According to PET-OMAD-S (machine-learned potential), AgTlS in Pnma has an arithmetic mean of the Voigt and Reuss shear moduli of 12.52 GPa, a Young's modulus E in the Hill approximation of 33.01 GPa, a Voigt-Reuss-Hill Poisson ratio ν_VRH of 0.318, a longitudinal sound speed in the polycrystalline material of 2.370 km/s, an isotropic aggregate VS of 1.224 km/s and a Debye temperature from elastic constants of 143.9 K.
According to PET-MAD-S 1.6 (machine-learned potential), AgNa2BiBr6 in R3, No. 146 has an arithmetic mean of the Voigt and Reuss shear moduli of 6.69 GPa, a Young's modulus E in the Hill approximation of 18.29 GPa, a stiffness matrix element C11 of 31.54 GPa, a stiffness matrix element C12 of 18.35 GPa, a stiffness matrix element C13 of 18.92 GPa and a stiffness matrix element C33 of 30.62 GPa.
At the GGA-PBEsol level, LiMgHgSb in F-43m shows an arithmetic mean of the Voigt and Reuss shear moduli of 25.73 GPa, a Young's modulus E in the Hill approximation of 64.92 GPa, a stiffness matrix element C11 of 96.15 GPa, a stiffness matrix element C12 of 20.04 GPa and a stiffness matrix element C44 of 19.70 GPa.
According to PET-MAD-S 1.6 (machine-learned potential), InAl4P3As2 in I-4m2, No. 119 has an arithmetic mean of the Voigt and Reuss shear moduli of 40.79 GPa, a Young's modulus E in the Hill approximation of 102.9 GPa, a stiffness matrix element C11 of 133.3 GPa, a stiffness matrix element C12 of 27.81 GPa, a stiffness matrix element C13 of 53.57 GPa and a stiffness matrix element C33 of 109.5 GPa.
At the PET-OMat-S (machine-learned potential) level, SrSn3Se4 in Cmmm, No. 65 shows an arithmetic mean of the Voigt and Reuss shear moduli of 23.10 GPa, a Young's modulus E in the Hill approximation of 59.09 GPa, a Voigt-Reuss-Hill Poisson ratio ν_VRH of 0.279, a longitudinal sound speed in the polycrystalline material of 3.723 km/s, an isotropic aggregate VS of 2.062 km/s and a Debye temperature from elastic constants of 222.5 K.
At the SevenNet-l3i5 (machine-learned potential) level, CaLiYIn in F-43m shows an arithmetic mean of the Voigt and Reuss shear moduli of 14.57 GPa, a Young's modulus E in the Hill approximation of 38.78 GPa, a stiffness matrix element C11 of 49.28 GPa, a stiffness matrix element C12 of 32.76 GPa, a stiffness matrix element C44 of 21.30 GPa and a Voigt-Reuss-Hill Poisson ratio ν_VRH of 0.331.
According to SevenNet-0 (machine-learned potential), MoSi2C3 in Imm2, No. 44 has an arithmetic mean of the Voigt and Reuss shear moduli of 52.15 GPa, a Young's modulus E in the Hill approximation of 143.7 GPa, a Voigt-Reuss-Hill Poisson ratio ν_VRH of 0.378, a longitudinal sound speed in the polycrystalline material of 7.504 km/s, an isotropic aggregate VS of 3.328 km/s and a Debye temperature from elastic constants of 501.9 K.
At the r²SCAN level, thortveitite-type In2Si2O7 shows an arithmetic mean of the Voigt and Reuss shear moduli of 69.45 GPa, a Young's modulus E in the Hill approximation of 183.6 GPa, a Voigt-Reuss-Hill Poisson ratio ν_VRH of 0.322, a longitudinal sound speed in the polycrystalline material of 7.273 km/s, an isotropic aggregate VS of 3.731 km/s and a Debye temperature from elastic constants of 542.9 K.
At the PET-OMAD-S+D3(BJ) (machine-learned potential) level, TiSi2C3 in P3m1, No. 156 shows an arithmetic mean of the Voigt and Reuss shear moduli of 78.54 GPa, a Young's modulus E in the Hill approximation of 207.9 GPa, a stiffness matrix element C11 of 371.8 GPa, a stiffness matrix element C12 of 113.7 GPa, a stiffness matrix element C13 of 96.15 GPa and a stiffness matrix element C33 of 415.8 GPa.
At the GGA-PBEsol level, SrZn2As2 in P-3m1 shows an arithmetic mean of the Voigt and Reuss shear moduli of 32.05 GPa, a Young's modulus E in the Hill approximation of 81.84 GPa, a stiffness matrix element C11 of 122.7 GPa, a stiffness matrix element C12 of 33.53 GPa and a stiffness matrix element C13 of 32.54 GPa.
According to GGA-PBEsol, Cs2LiAgThO4 in Cm, No. 8 has an arithmetic mean of the Voigt and Reuss shear moduli of 22.22 GPa, a Young's modulus E in the Hill approximation of 57.76 GPa, a Voigt-Reuss-Hill Poisson ratio ν_VRH of 0.300, a longitudinal sound speed in the polycrystalline material of 3.399 km/s and an isotropic aggregate VS of 1.817 km/s.
According to PET-OMat-S (machine-learned potential), CdPb3Se4 in Pm-3m has an arithmetic mean of the Voigt and Reuss shear moduli of 23.79 GPa, a Young's modulus E in the Hill approximation of 61.33 GPa, a highest zone-center phonon frequency of the computed cell of 89.03 cm⁻¹, a Voigt-Reuss-Hill Poisson ratio ν_VRH of 0.289, a longitudinal sound speed in the polycrystalline material of 3.246 km/s and an isotropic aggregate VS of 1.769 km/s.
According to PET-MAD-S 1.6 (machine-learned potential), YHfZr2N in P4/mmm, No. 123 has an arithmetic mean of the Voigt and Reuss shear moduli of 58.10 GPa, a Young's modulus E in the Hill approximation of 147.6 GPa, a stiffness matrix element C11 of 153.5 GPa, a stiffness matrix element C12 of 75.84 GPa, a stiffness matrix element C13 of 81.98 GPa and a stiffness matrix element C33 of 179.9 GPa.
According to LDA, Sb2S5 in C2/c, No. 15 has an arithmetic mean of the Voigt and Reuss shear moduli of 10.27 GPa, a Young's modulus E in the Hill approximation of 28.17 GPa, a Voigt-Reuss-Hill Poisson ratio ν_VRH of 0.372, a longitudinal sound speed in the polycrystalline material of 3.443 km/s, an isotropic aggregate VS of 1.555 km/s and a Debye temperature from elastic constants of 184.8 K.
According to GFN1-xTB (tight binding), Pb5HgTe6 in C2/m has an arithmetic mean of the Voigt and Reuss shear moduli of 43.69 GPa, a Young's modulus E in the Hill approximation of 112.6 GPa, a Voigt-Reuss-Hill Poisson ratio ν_VRH of 0.289, a longitudinal sound speed in the polycrystalline material of 3.973 km/s, an isotropic aggregate VS of 2.164 km/s and a Debye temperature from elastic constants of 232.1 K.
At the PET-OMAD-S (machine-learned potential) level, Ca2NiSbO6 in Fm-3m, No. 225 shows an arithmetic mean of the Voigt and Reuss shear moduli of 63.24 GPa, a Young's modulus E in the Hill approximation of 167.9 GPa, a stiffness matrix element C11 of 302.4 GPa, a stiffness matrix element C12 of 92.67 GPa, a stiffness matrix element C44 of 44.52 GPa and a highest zone-center phonon frequency of the computed cell of 742.7 cm⁻¹.
At the PET-OMat-S (machine-learned potential) level, Ca2AgIn in P4/mmm, No. 123 shows an arithmetic mean of the Voigt and Reuss shear moduli of 16.68 GPa, a Young's modulus E in the Hill approximation of 43.17 GPa, a stiffness matrix element C11 of 50.92 GPa, a stiffness matrix element C12 of 18.17 GPa, a stiffness matrix element C13 of 33.11 GPa and a stiffness matrix element C33 of 47.91 GPa.
According to PET-MAD-S 1.6 (machine-learned potential), ordered NbGa0.5Al1.5 in R-3m, No. 166 has an arithmetic mean of the Voigt and Reuss shear moduli of 93.01 GPa, a Young's modulus E in the Hill approximation of 229.2 GPa, a stiffness matrix element C11 of 269.1 GPa, a stiffness matrix element C12 of 76.52 GPa, a stiffness matrix element C13 of 81.83 GPa and a stiffness matrix element C33 of 265.3 GPa.
At the PET-OMat-S (machine-learned potential) level, Ag4Zn2Al in Cmmm, No. 65 shows an arithmetic mean of the Voigt and Reuss shear moduli of 26.83 GPa, a Young's modulus E in the Hill approximation of 72.35 GPa, a Voigt-Reuss-Hill Poisson ratio ν_VRH of 0.348, a longitudinal sound speed in the polycrystalline material of 3.805 km/s, an isotropic aggregate VS of 1.835 km/s and a Debye temperature from elastic constants of 236.4 K.
According to PET-OMAD-S (machine-learned potential), Cu2HgIn2Se5 in Cm, No. 8 has an arithmetic mean of the Voigt and Reuss shear moduli of 18.25 GPa, a Young's modulus E in the Hill approximation of 49.49 GPa, a highest zone-center phonon frequency of the computed cell of 218.0 cm⁻¹, a Voigt-Reuss-Hill Poisson ratio ν_VRH of 0.356, a longitudinal sound speed in the polycrystalline material of 3.590 km/s and an isotropic aggregate VS of 1.697 km/s.
At the PET-OMat-S (machine-learned potential) level, TiNiAg in I4mm, No. 107 shows an arithmetic mean of the Voigt and Reuss shear moduli of 53.02 GPa, a Young's modulus E in the Hill approximation of 140.2 GPa, a stiffness matrix element C11 of 176.0 GPa, a stiffness matrix element C12 of 135.3 GPa, a stiffness matrix element C13 of 94.19 GPa and a stiffness matrix element C33 of 187.2 GPa.
At the GGA-PBEsol level, CaBeF4 in I41/a, No. 88 shows an arithmetic mean of the Voigt and Reuss shear moduli of 42.42 GPa, a Young's modulus E in the Hill approximation of 110.0 GPa, a stiffness matrix element C11 of 151.0 GPa, a stiffness matrix element C12 of 69.08 GPa and a stiffness matrix element C13 of 60.98 GPa.
At the PET-OMAD-S (machine-learned potential) level, Ti6Ga2BC in C2/m, No. 12 shows an arithmetic mean of the Voigt and Reuss shear moduli of 87.02 GPa, a Young's modulus E in the Hill approximation of 214.7 GPa, a highest zone-center phonon frequency of the computed cell of 628.3 cm⁻¹, a mixing energy relative to Ti3GaC and Ti3GaB in the Cmcm structure of 5.018 meV per atom, a Voigt-Reuss-Hill Poisson ratio ν_VRH of 0.233 and a longitudinal sound speed in the polycrystalline material of 6.879 km/s.
According to SevenNet-0 (machine-learned potential), RbKTe in P4/nmm, No. 129 has an arithmetic mean of the Voigt and Reuss shear moduli of 6.07 GPa, a Young's modulus E in the Hill approximation of 15.55 GPa, a stiffness matrix element C11 of 15.87 GPa, a stiffness matrix element C12 of 7.75 GPa, a stiffness matrix element C13 of 8.70 GPa and a stiffness matrix element C33 of 28.47 GPa.
At the GGA-PBEsol level, Li2MgZnBi2 in P-4m2, No. 115 shows an arithmetic mean of the Voigt and Reuss shear moduli of 20.63 GPa, a Young's modulus E in the Hill approximation of 52.02 GPa, a stiffness matrix element C11 of 66.08 GPa, a stiffness matrix element C12 of 17.35 GPa, a stiffness matrix element C13 of 25.18 GPa and a stiffness matrix element C33 of 58.80 GPa.
According to GGA-PBEsol, ordered Ge0.2Si0.8 in Imma, No. 74 has an arithmetic mean of the Voigt and Reuss shear moduli of 59.67 GPa, a Young's modulus E in the Hill approximation of 146.2 GPa, a Voigt-Reuss-Hill Poisson ratio ν_VRH of 0.226, a theoretical Vickers hardness (Hv, empirical model) of 9.010 GPa and a longitudinal sound speed in the polycrystalline material of 7.505 km/s. Experiment gives Ge0.2Si0.8 (alloy, Fd-3m) a Young's modulus of 141 GPa (polycrystal, n-type, spark plasma sintered, nanoindentation), a Poisson's ratio of 0.235 (polycrystal, n-type, ball milled and hot pressed) and a nanoindentation hardness of 13.7 GPa (polycrystal, n-type, ball milled, spark plasma sintered).
At the SevenNet-l3i5 (machine-learned potential) level, Rb3O4F in I4/mmm, No. 139 shows an arithmetic mean of the Voigt and Reuss shear moduli of 10.77 GPa, a Young's modulus E in the Hill approximation of 27.27 GPa, a stiffness matrix element C11 of 36.94 GPa, a stiffness matrix element C12 of 16.84 GPa, a stiffness matrix element C13 of 8.21 GPa and a stiffness matrix element C33 of 35.59 GPa.
At the SevenNet-l3i5 (machine-learned potential) level, ZrMn4Cu in F-43m, No. 216 shows an arithmetic mean of the Voigt and Reuss shear moduli of 59.50 GPa, a Young's modulus E in the Hill approximation of 162.4 GPa, a stiffness matrix element C11 of 258.4 GPa, a stiffness matrix element C12 of 170.6 GPa, a stiffness matrix element C44 of 72.94 GPa and a highest zone-center phonon frequency of the computed cell of 292.4 cm⁻¹.
According to GGA-PBEsol, SrCaNCl in R3m, No. 160 has an arithmetic mean of the Voigt and Reuss shear moduli of 35.68 GPa, a Young's modulus E in the Hill approximation of 88.83 GPa, a total-energy difference E − E_P63mc of -4.59 meV per atom, a Voigt-Reuss-Hill Poisson ratio ν_VRH of 0.245 and a longitudinal sound speed in the polycrystalline material of 5.404 km/s.
According to PET-OMAD-S (machine-learned potential), rammelsbergite (NiAs2) in Pnnm has an arithmetic mean of the Voigt and Reuss shear moduli of 49.55 GPa, a Young's modulus E in the Hill approximation of 130.7 GPa, a Voigt-Reuss-Hill Poisson ratio ν_VRH of 0.319, a longitudinal sound speed in the polycrystalline material of 5.094 km/s, an isotropic aggregate VS of 2.626 km/s and a Debye temperature from elastic constants of 347.0 K.
According to PET-MAD-S 1.6 (machine-learned potential), Ti4Ga2CN in P-3m1 has an arithmetic mean of the Voigt and Reuss shear moduli of 110.9 GPa, a Young's modulus E in the Hill approximation of 261.7 GPa, a stiffness matrix element C11 of 269.5 GPa, a stiffness matrix element C12 of 59.12 GPa, a stiffness matrix element C13 of 72.62 GPa and a stiffness matrix element C33 of 278.8 GPa.
At the MACE-MPA-0 (machine-learned potential) level, SrAuSi in P63/mmc shows an arithmetic mean of the Voigt and Reuss shear moduli of 29.20 GPa, a Young's modulus E in the Hill approximation of 74.16 GPa, a stiffness matrix element C11 of 108.1 GPa, a stiffness matrix element C12 of 43.57 GPa, a stiffness matrix element C13 of 32.93 GPa and a stiffness matrix element C33 of 66.08 GPa.